Simulation summary

MACE-MPA-0 (machine-learned potential) run on Au4InSn2 (Pbam) (remark: doubtful: it relaxed to a cell whose proportions differ from the given one's by over 8%) finished: shear modulus (Hill average) = 5.86 GPa, Young's modulus (Hill average) = 16.93 GPa, Poisson's ratio (Hill average) = 0.443, longitudinal speed of sound in a polycrystal = 2.227 km/s, transverse speed of sound in a polycrystal = 0.712 km/s, elastic Debye temperature = 84.42 K
HSE06 run on tetragonal CuIr2Sc3 (P4/mmm, no. 123), (110)-oriented surface, film 4.4 angstroms in thickness (remark: doubtful: it includes the strain energy of another functional's geometry) finished: surface energy = 1.57 J/m²